hybrid DFT (HSE06) run on 3C-silicon carbide in F-43m, Ar_i, ground-state configuration along the migration path (remark: not checked against measurements) finished: Ω_rel at q = 0 = 18.9 Å^3